Formula & Theory & Remark & SD over samples of ε(+1/-1) (most stable site for each charge, hydride only at q = -1) [eV] \\
\hline
interstitial H in loosely packed, low-density amorphous InGaZnO4 (5.24 g/cm³) & HSE06 (relaxed in HSE06) & a learned potential made the glass; not checked against measurements; the RPA puts such levels lower in energy & 0.14 \\